Calculated properties

With HSE06, we obtain for a complex of a missing nitrogen atom and a hydrogen interstitial defect in wurtzite AlN (space group P6<sub>3</sub>mc) (charge +1, spin 1/2, about C1 symmetry) (remark: this charge is never the stable one) a total aluminum spin population of 0.55 electrons, a total hydrogen spin population of 0.20 electrons and a total nitrogen spin population of 0.25 electrons. Calculations on a vacancy of Al in α-Al2O3 (space group R-3c) (charge -2, spin 1/2, about C1 symmetry) with HSE06 yield a total aluminum spin population of -0.02 electrons and a total oxygen spin population of 1.02 electrons.